Calculated properties

[mTASK] Mg-Ga compound MgGa12 (space group Im-3), (001) slab, d_slab = 11.6 Å: electron work function = 3.91 eV
[r2SCAN] Ti-Pd compound TiPd7 (space group I4/mmm), (100) slab, d_slab = 5.8 Å: electron work function = 4.73 eV